DFT results

According to PBE, monoclinic ordered Si0.5Ge0.5 (Cm) has a shortest Si–X distance (X any atom) of 2.369 angstrom.